DFT results

rev-vdW-DF2 gives AgSn [P2/m] a calculated bandgap of 0.0 eV.
hybrid DFT (HSE06) predicts that Cd3ZnSe4 [No. 121] has a calculated bandgap of 1.6 eV.
optB88-vdW predicts that SrCaIr4Ge4 [No. 65] ((001) biaxial strain, ε = +1.5%) has a calculated bandgap of 0.0 eV.
PBEsol+SOC gives TiAg2 [No. 129] a calculated bandgap of 0.0 eV.